Simulation summary

Crystal & Symmetry & System & Theory & E_f [eV] \\
\hline
Fr2MoCl6 & Fm-3m & neutral Mo vacancy, 36-atom cell, from the pure elements & r2SCAN & 8.37 \\